Simulation summary

Within r2SCAN meta-GGA, SmCrSe3 (Pnma) is found to have a density-of-states mass of the electrons of 0.48 mₑ, an electron mass in the lightest direction of 0.34 mₑ, an electron mass in the heaviest direction of 0.80 mₑ, an electrons' distance to the next band at their edge of 0.51 eV, a density-of-states mass of the holes of 0.64 mₑ and a hole mass in the lightest direction of 0.28 mₑ.
BaSeS2 (P-421m) was studied in DD-RSH-CAM with spin-orbit coupling, where its calculated band gap equals 2.6 eV.
Li3BiSeBr4 (R3m) was studied in r2SCAN+D4, where its holes' least distance to the next band, among the states near their edge equals 0.55 eV, its hole mass in the lightest direction equals 2.83 mₑ, its hole mass in the heaviest direction equals 8.42 mₑ, its holes' distance to the next band at their edge equals 0.89 eV and its mean hole mass within the layers equals 2.83 mₑ.
Within r2SCAN meta-GGA, Mg2Au2Al (I4mm) is found to have a formation energy of -0.5 eV/atom.
RaTa2N4 (Amm2) was studied in r2SCAN meta-GGA, where its magnetic moment equals 0.0 μB/atom.
Within r2SCAN meta-GGA, Li3Pd2Bi2 (R3m) is found to have a least plasma energy over polarisations of 5.59 eV, a share of sunlight that a flat surface absorbs of 31 %, a plasmonic quality −ε1/ε2 at 633 nm of 2.80, a reflectance at 633 nm of 80 % and a transmittance of daylight through a film 10 nm thick of 75 %.
Within r2SCAN+rVV10, MgSnF4 (P-1) is found to have a formation energy of -3.1 eV/atom.
Na2Al2B2O7 (P21/c) (temperature: 300) was studied in Boltzmann equation in PET-MAD, on a structure that the potential relaxed and DFT didn't, where its mean width of the phonons, as a share of their frequency, at 300 K by the Boltzmann equation in a learned potential equals 8.7 %.
LuCuS2 (P3m1) was studied in DD-r2SCANH with spin-orbit coupling, where its excess of the least direct gap over the band gap by DD-r2SCANH equals 0.76 eV.
Ca4Ga3Si5 (P-6m2) was studied in r2SCAN meta-GGA, where its formation energy equals -0.5 eV/atom.
BaAu2Sn2 (P4/nmm) was studied in r2SCAN meta-GGA, where its magnetic moment equals 0.0 μB/atom.
rocksalt-derived Mg2NbN3 (C2/m) was studied in r2SCAN, of the electrons alone, at long wavelengths, where its refractive index equals 2.890 and its birefringence equals 0.455.
SrIn2Cl4 (I-42d) was studied in r2SCAN+rVV10, where its volume equals 28 Å³/atom.
Within r2SCAN meta-GGA, η-Ta2N3 is found to have a magnetic moment of 0.0 μB/atom.
Within r2SCAN with the coupling to phonons, NaScRhH6 (F-43m) is found to have a Sommerfeld coefficient γ in r2SCAN of 5.81 mJ/(mol K²).
TlPSe2S (Immm) was studied in r2SCAN meta-GGA, where its density equals 5.08 g/cm³, its energy above competing phases equals 8 meV/atom and its cohesive energy equals 3.01 eV/atom.
Na3SCl (P63mc) was studied in r2SCAN+rVV10 (remark: without LO-TO splitting), where its highest zone-center phonon equals 256 cm-1.
RhGaAs (F-43m) was studied in r2SCAN meta-GGA, where its magnetic moment equals 0.0 μB/atom.
Within r2SCAN+rVV10, Na3Sn2Cl7 (P1) is found to have a magnetic moment of 0.0 μB/atom.
Within r2SCAN with independent particles and HSE06's gap, where absorption reaches 1 per μm, Ca2PI (R-3m) (remark: by direct transitions alone, 0.32 eV above the indirect gap) is found to have a photon energy at which absorption reaches 1 per μm of 2.74 eV.
TlCuTe (P213) was studied in r2SCAN meta-GGA, where its density equals 7.87 g/cm³ and its cohesive energy equals 2.92 eV/atom.
AsSCl (P21/c) was studied in HSE06+D3, where its magnetic moment equals 0.0 μB/atom.
VPtAl (F-43m) (temperature: 300) was studied in Boltzmann equation in PET-OMat, on a structure that the potential relaxed and DFT didn't, where its share of the lattice thermal conductivity that is tunnelling between modes at 300 K by the Boltzmann equation in a learned potential equals 0.0 %, its share of the heat-carrying phonons' scattering that is by four-phonon collisions at 300 K by the Boltzmann equation in a learned potential equals 5 % and its free path beyond which half of the heat is carried at 300 K by the Boltzmann equation in a learned potential equals 237.0 nm.
Within r2SCAN+rVV10, RbAgTe (Pmma) is found to have a formation energy of -0.7 eV/atom.
Within RPBE, PaSi3 (Pm-3m) (compare: mixture) is found to have a volume in RPBE of 17.63 Å³ per atom and a formation energy in RPBE of -0.403 eV per atom.
YP12I3 (P-1) was studied in r2SCAN+rVV10, where its density equals 3.50 g/cm³ and its cohesive energy equals 3.57 eV/atom.
platinum dioxide (PtO2) (Pnnm) (temperature: 300, grain: 20) was studied in Boltzmann equation in r2SCAN, where its mean lattice thermal conductivity at 300 K by the Boltzmann equation in r2SCAN equals 114.08 W/(m K), its lattice thermal conductivity in its worst direction at 300 K by the Boltzmann equation in r2SCAN equals 23.12 W/(m K), its ratio of the best direction's lattice thermal conductivity to the worst's at 300 K by the Boltzmann equation in r2SCAN equals 11.35, its mean width of the phonons, as a share of their frequency, at 300 K by the Boltzmann equation in r2SCAN equals 0.2 %, its share of the lattice thermal conductivity that is tunnelling between modes at 300 K by the Boltzmann equation in r2SCAN equals 0.0 % and its lattice thermal conductivity in r2SCAN at 300 K in grains of 20 nm equals 12.4 W/(m K).
Within DFT (PBEsol), Ra2ZnSi (P63/mmc) is found to have a density of 6.09 g/cm³ and a states at Fermi level of 0.67 per eV per atom.
Within r2SCAN+rVV10, rock-salt rubidium iodide is found to have a formation energy of -1.7 eV/atom. Experiment gives it a formation enthalpy of -328 kJ/mol (298 K).
Cs2SiSb2 (Ibam) was studied in HSE06 hybrid DFT, where its calculated least direct gap equals 1.60 eV.
Within a learned potential, harmonic, on a structure that the potential relaxed and DFT didn't, Cs2PbF4 (Aea2) is found to have a lowest optical phonon at Γ (negative if imaginary) by a learned potential of 29 cm⁻¹, a highest phonon at Γ without the LO shift by a learned potential of 423 cm⁻¹, a lowest phonon among the waves that double the cell (negative if imaginary) by a learned potential of 15 cm⁻¹, a most imaginary phonon (negative, or 0 if there is none) by a learned potential of 0 cm⁻¹, a top of the phonon spectrum by a learned potential of 423 cm⁻¹ and a mean phonon frequency by a learned potential of 129 cm⁻¹.
Within DFT (PBEsol), KScF4 (Cmcm) is found to have a formation energy of -3.6 eV/atom.